F out-diffusion at Si-terminated ZrSi2(021) (axes c < a < b, the most weakly bound atom of an adsorbed layer of 9.8 F atoms/nm² (6 per cell), with the others left on the surface, from its most stable site up to 2.58 Å deep to that on the surface) was studied in rev-vdW-DF2 (remark: not checked against measurements; metastable, as a structure with a displaced host atom lies lower; a whole plane shifted sideways, so it may depend on the slab's size; a lower minimum on the inner side makes the barrier from there higher; the saddle leads to a state with another adatom moved), where its Ea (overall, without ZPE) equals 1.34 eV, its zero-point energy correction to the barrier equals -0.01 eV and its prefactor of the rate constant at 300 °C equals 4.9e+12 s⁻¹.
Within rev-vdW-DF2//r2SCAN+rVV10, the ligand transfer F* + Al(C2H5)3 → C2H5* + AlF(C2H5)2, which hands C2H5 to a top Si atom (originally bonded to 3 O and 1 F) on amorphous SiO2 with 4.1 F per nm² (1.45 nm² cell) (remark: r2SCAN+rVV10 missed its lab check on barriers; a higher saddle may lie on the way; a more strongly bound state lies off this path; one patch of a glass that a learned potential made; the surface is metastable, as it has a lower form) is found to have a largest cumulative energy rise from any state to a later one on the reaction and desorption pathway of 0.86 eV.
Within RPBE on rescaled rev-vdW-DF2 geometries, N in-diffusion at Ru(10-15) (stepped surface) (4.9 nitrogen adatoms per square nanometer (5 per cell), all left on the surface but the most weakly bound, which moves from its best surface site to its best buried site no deeper than 2.15 Å) (remark: not checked against measurements; a lower route may have been missed) is found to have an Ea (overall, without ZPE) of 1.68 eV.
Within RPBE on rescaled rev-vdW-DF2 geometries, O out-diffusion at Si-terminated TaSi2(10-12) (surface coverage of 9.8 O atoms per nm², 10 per supercell, most weakly adsorbed atom going from its most favorable site no deeper than 2.15 Å to its most favorable surface site, the rest left on the surface) (remark: not checked against measurements; a whole plane shifted sideways, so it may depend on the slab's size) is found to have an Ea (overall, without ZPE) of 2.32 eV.